| crystal | space group | theory | reciprocal screening length [Å⁻¹] |
|---|---|---|---|
| Al3BN4 | Cm | a fit to the RPA's screening (on r²SCAN's bands) | 1.43 |
| Sr2SbCl | I4_1/amd | a fit to the RPA's screening (on r²SCAN's bands) | 1.13 |
| YAlO3 | Pnma | a fit to the RPA's screening (on r²SCAN's bands) | 1.49 |
| Sc2O2S | P63/mmc | a fit to the RPA's screening (on r²SCAN's bands) | 1.43 |
| InAlSb2 | P-4m2 | a fit to the RPA's screening (on r²SCAN's bands) | 1.12 |
| olivine-type CaYGaO4 | Pnma | a fit to the RPA's screening (on r²SCAN's bands) | 1.39 |
| YAlSe3 | Pm | a fit to the RPA's screening (on r²SCAN's bands) | 1.18 |
| ordered Mg0.5Cd0.5Te | P-4m2 | a fit to the RPA's screening (on r²SCAN's bands) | 1.10 |